First-principles data

β-ZrF4(100) with one added ZrF4 unit, reaction Zr* + 4 F* + 3 Hdmae(g) → ZrF(dmae)3(g) + 3 HF(g) (dmae = 2-dimethylaminoethoxide) at the added Zr atom (originally bonded to 6 F), lateral cell area of 1.54 nm² by r2SCAN+rVV10 (remark: this method missed its lab check on which materials etch) → total reaction energy per atom removed 2.08 eV
gas-phase ligand exchange Pt(CH3)2(cod) + SiH3N(CH3)2 → Pt(N(CH3)2)(CH3)(cod) + SiH3CH3, cod: 1,5-cyclooctadiene by PBE0-D3(BJ)//ωB97X-D3(BJ) (remark: not checked against measurements) → activation enthalpy at 298 K relative to the separated reactants on the singlet surface 144.3 kJ/mol
Sb_6 on Si(100)-(2×1) fully terminated by H at one H per dimer atom, lowest total energy among the structures sampled, no cluster-surface reaction by HSE06+D3(BJ)//r2SCAN+rVV10 (remark: the same calculation in r2SCAN+rVV10 missed its lab check; rests on an intact structure that is metastable against reacting with the surface) → Eb = [n E_adatom/slab − E_cluster/slab − (n − 1) E_slab]/n 2.06 eV, per-atom atomisation energy of the adsorbed cluster into gas-phase atoms, leaving the clean slab 2.51 eV, dissociation energy into adsorbed 4-atom and 2-atom clusters 1.85 eV
α-tin monoxide, K–H defect pair (K_Sn–H_i), charge 0, atom: K with 4 O at 2.60 to 2.79 Å, part of the defect by PBEsol ΔSCF on r2SCAN geometries (remark: such values missed their lab check, which had only other elements) → K 2p XPS chemical shift vs. K on the Sn site (q = -1) 0.46 eV
hexagonal germanium dioxide, Ti atom occupying a Ge lattice site, total spin moment of 1 μB in the +1 charge state and 0 μB in the 0 charge state by DD-r2SCAN (remark: the same atoms are lower as another defect; such values missed their lab check) → vertical transition energy for radiative electron capture, initial charge state +1 4.71 eV, vertical defect-to-conduction-band transition energy, initial charge 0 7.68 eV, vertical emission energy for radiative capture of a hole by the defect in charge state 0 0.15 eV, vertical valence-band-to-defect transition energy, initial charge +1 3.12 eV
amorphous indium gallium zinc oxide with an atomic ratio of In:Ga:Zn = 1:4:1, O atom (bonded to 1 In, 1 Ga and 1 Zn; 2.44 Å from the defect) at interstitial H (charge -1; as H on metal; nearest metals Zn at 1.7 Å, In at 1.8 Å, Ga at 2.8 Å, Ga at 2.9 Å and Ga at 3.4 Å) by r²SCAN (remark: not checked against measurements; a learned potential made the glass; usually not the lowest form at this charge; without the cell's charged background, about 0.2 eV higher per unit of positive charge; with the core hole its sign may differ) → O 1s XPS binding energy shift (initial-state approximation) referenced to the mean of all O sites in the defect-free film -0.67 eV, O 1s BE shift (initial state only, same atom, defective minus pristine) -0.14 eV
orthorhombic antimony selenide in Pnma, Cr interstitial, at the chemical-potential limit giving the lowest formation energy, Δμ(Cr) = -1.51 eV (elemental reference) by r2SCAN+rVV10 with HSE06 band edges (remark: a lower state may be missing; not checked against measurements) → formation energy in the -3 charge state with the Fermi level at the valence band maximum 5.58 eV, formation energy in the -4 charge state with the Fermi level at the valence band maximum 7.09 eV, defect formation energy E^f for a mid-gap Fermi level 1.27 eV
short-circuited Mo(110)/Hf0.5Zr0.5O2(001)/Mo(110) capacitor with a polar Pca2_1 film, 8 cation planes, ordered alloy film, bcc Mo strained in-plane to the film, monodomain with abrupt interfaces, P from cubic fluorite, top electrode's first atomic layer swapped entirely for Pt by LDA on r2SCAN+rVV10 geometries (remark: not checked against measurements; an electrode reconstructed; such voltages were far off in lab checks, mostly with the wrong sign) → built-in potential Vbi (n-type Schottky barrier at the top electrode minus that at the bottom, at D = 0) 0.93 V